First-principles data

Co$_2$P [Fm$\bar{3}$m], ε$_{biax}$ = +2.25% in the (001) plane, all other strains zero; PET-OMat-S (machine-learned potential) (remark: without LO-TO splitting); top zone-centre optical mode: 366 cm⁻¹